Simulation summary

Q: What does HSE06 give for CsRbCa2Sb2 (P4mm) (remark: doubtful)?
A: The directionally averaged hole effective mass (harmonic mean) is 2.234 mₑ.